First-principles data

compound  space group  system  functional  energy relative to the P1 order [meV/atom]
triclinic Au$_2$N$_4$TeSe  P$\bar{1}$  ordered P$\bar{1}$ structure with 100% unlike-atom pairs  rev-vdW-DF2  0.346